Computed values

Task: estimate the r2SCAN meta-GGA result for calcium impurity atoms dissolved in tantalum mononitride [P-62m, no. 189] (rich limits set by the pure elements or spontaneous vacancies, ignoring other compounds) (remark: this method missed its lab check; may not be converged with the cell's size; this route is in doubt).
Answer: equilibrium activation energy Q for diffusion via Ta vacancies in the Ta-rich limit, measured from its lowest-energy site 7.02 eV and activation energy for Ta-vacancy-mediated diffusion at equilibrium under N-rich conditions, referenced to the most stable site 4.32 eV